Task: estimate the r2SCAN+D3(BJ)-ATM+SOC result for C14H18Br2At2N2 [P-1].
Answer: computed lowest direct band-gap energy E_dir 2.338 eV

Q: What does LDA give for Sn3Co2 [P-3m1]?
A: The V/N is 16.9 Å3/atom.

Task: estimate the r2SCAN result for LaMgNO [Pca21].
Answer: hole conductivity effective mass (directional harmonic mean) 0.879 m_0, Hill shear modulus 42.41 GPa, Hill-averaged Young's modulus 111.7 GPa, Poisson's ratio from the Hill-averaged bulk and shear moduli 0.317 and speed of sound (longitudinal, polycrystalline) 5.561 km s⁻¹

Task: estimate the r2SCAN result for Y3Co7Au2 [R-3m].
Answer: mass density 9.311 g/cc, mean distance to the closest neighbouring atom 2.634 angstrom, cell length a 5.056 angstrom, c-axis length 25.93 angstrom and avg. NN distance at the Au site (12 neighbors) 2.797 angstrom

Task: estimate the r2SCAN result for Fe2NbZrP2 [Pmn21] (remark: doubtful: the average over energy may be far from the value at the Fermi level itself, and can even change the other way).
Answer: mean density of states in a window of roughly ±0.4 eV centred on EF 0.585 states/eV per atom

Task: estimate the LDA result for CsGeN [P4/nmm].
Answer: V/N 29.1 Å3/atom

Q: What does r2SCAN+D4 give for As4SO7 [P-1] (remark: doubtful: it includes the strain energy of another functional's geometry)?
A: The enthalpy of formation is -1.11 eV/atom.

Task: estimate the PBEsol+DMFT result for ZnCo3Y4 [Pmm2] (-0.5% biaxial strain in the (010) plane).
Answer: largest local d moment surviving at long times in the paramagnet 0.354 μ_B, largest instantaneous d-shell magnetic moment 1.459 μ_B and quasiparticle mass renormalisation 1.358

Q: What does r2SCAN give for Al2Cu4Y [I4/mmm] (-3.6% biaxial strain in the (001) plane)?
A: The (001) out-of-plane strain is 1.728 %.

Q: What does HSE06+D3(BJ) give for RuO4 (ruthenium tetroxide) [C2/c] (+0.75% uniaxial strain along [100])?
A: The energy at which optical absorption first reaches 10 per micrometre is 3.680 eV, the reflectivity R(λ = 589 nm) is 18.12 %, the index of refraction n for 589 nm light is 2.482, the extinction coefficient k at 589 nm is 0.000, the index of refraction n for 193 nm light is 2.812 and the extinction coefficient k at 193 nm is 1.345.

Q: What does SevenNet-l3i5 (machine-learned potential) give for Mo2WSi2C5 [P3m1]?
A: The enthalpy of formation is 0.27 eV/atom.

Measurements on MnTe2 (Pa-3) find an ordered moment of 5 μB (cubic, for Mn, 4.2 K).
Q: What does rev-vdW-DF2 give for pyrite-type MnTe2 [Pa-3]?
A: The mean density of states in a window of roughly ±0.4 eV centred on EF is 0.896 states/eV per atom, the largest atomic spin magnetic moment is 1.229 μ_B and the relative energy vs. the R-3m polymorph is 97.23 meV atom⁻¹.

Task: estimate the PBEsol result for TlLi2AsS4 [I-42m] (+1.5% biaxial strain in the (100) plane, other dimensions held).
Answer: me* 1.65 m_0

Task: estimate the HSEsol result for TiZn2Al5 [C2/m].
Answer: V/N 15.7 Å3/atom

Task: estimate the PBEsol result for Sn2HfBaO6 [P4mm].
Answer: mass density 7.734 g/cc, mean distance to the closest neighbouring atom 2.161 angstrom, cell length a 4.114 angstrom, c-axis length 8.235 angstrom and avg. NN distance at the Hf site (6 neighbors) 2.074 angstrom

Q: What does B3PW91 give for PbS2 (lead(IV) sulfide) [P63mc]?
A: The computed electronic band gap is 1.10 eV.

Q: What does HSE06 give for anti-Ruddlesden–Popper Ca4As2O [I4/mmm]?
A: The computed electronic band gap is 1.98 eV.

Task: estimate the HISS result for AlIrVLi [F-43m].
Answer: computed lowest direct band-gap energy E_dir 1.323 eV and hole conductivity effective mass (directional harmonic mean) 0.349 m_0

Q: What does rVV10 give for C5Cl8F4N2O [C2/c]?
A: The hole conductivity effective mass (directional harmonic mean) is 4.094 m_0.

In the lab, LiBr (NaCl structure, Fm-3m) at ambient pressure shows a band gap of 7.95 eV.
Q: What does HSE06 give for LiBr (lithium bromide) [P63mc] (at 3 GPa)?
A: The computed lowest direct band-gap energy E_dir is 6.330 eV.

Task: estimate the rev-vdW-DF2 result for V2ZrSe6 [P-31m].
Answer: V/N 21.5 Å3/atom

In the lab, unstrained SnSe (orthorhombic distorted rock salt, Pnma) shows a refractive index of 3.9 (300 K).
Q: What does r2SCAN+rVV10 give for α-tin selenide [Pnma] (+2.4% shear strain between [100] and [010])?
A: The energy at which optical absorption first reaches 10 per micrometre is 1.556 eV, the reflectivity R(λ = 589 nm) is 47.61 %, the index of refraction n for 589 nm light is 4.802, the extinction coefficient k at 589 nm is 1.732, the index of refraction n for 193 nm light is 0.976 and the extinction coefficient k at 193 nm is 2.258.

Q: What does HSE06 give for Al2Pd [Fm-3m] (-1% biaxial strain in the (110) plane)?
A: The V/N is 16.9 Å3/atom.

Task: estimate the HSE06 result for Zr3Pb4O10 [I4/mmm].
Answer: computed electronic band gap 3.14 eV

Q: What does r2SCAN give for Zn12Mn [Im-3]?
A: The mean density of states in a window of roughly ±0.4 eV centred on EF is 0.355 states/eV per atom, the electron spin polarization in an energy window around EF is -9.72 % and the largest atomic spin magnetic moment is 3.559 μ_B.

Task: estimate the r2SCAN-L result for AlMn2Si [I4/mmm] (spins alternating (100) planes).
Answer: magnetization M 0.00 μB/atom

Q: What does HSE06 give for TiNi2Ga [P4/mmm] (+1.6% biaxial strain in the (001) plane, other dimensions held)?
A: The computed electronic band gap is 0.00 eV.

Q: What does rev-vdW-DF2 give for RuAg2Br6 [R-3]?
A: The enthalpy of formation is -0.52 eV/atom.

Q: What does r2SCAN give for Ag3LaSb2 [P-3m1] (+2.25% shear strain between [1-100] and [11-20])?
A: The mean distance to the closest neighbouring atom is 2.896 angstrom, the shortest La–neighbor distance in the first coordination shell is 3.239 angstrom and the longest La–neighbour distance in the first coordination sphere is 3.286 angstrom.

Q: What does HSE06 give for RbCl2 [I4/mmm] (+1.5% biaxial strain in the (110) plane)?
A: The computed lowest direct band-gap energy E_dir is 4.297 eV, the strain energy is 1.047 meV atom⁻¹ and the mean biaxial stress (tension positive) is 0.280 GPa.

Task: estimate the optB86b-vdW result for Al5Cu2Ta [I4/mmm] (at 6 GPa).
Answer: V/N 13.9 Å3/atom

Experimentally, unstrained ZnSe (wurtzite, P63mc) has a = 4.003, c = 6.54 Å and a density of 5.26 g/cm³ (300 K).
Q: What does HSE06 give for 2H-zinc selenide (-0.75% uniaxial strain along [1-100])?
A: The cell length a is 4.007 angstrom, the c-axis length is 6.613 angstrom, the mass density is 5.187 g/cc, the mean distance to the closest neighbouring atom is 2.462 angstrom, the shortest Zn–neighbor distance in the first coordination shell is 2.462 angstrom and the longest Zn–neighbour distance in the first coordination sphere is 2.472 angstrom.